HISS predicts that a Sr-on-Hf substitution (Sr_Hf) in ferroelectric orthorhombic hafnia (μ_tot(q = -1) = 1 μB, μ_tot(q = -2) = 0 μB) (remark: one charge is never the lowest (negative U); such values missed their lab check) has a PL FWHM (0 K, electron capture, initial charge -1) of 0.65 eV.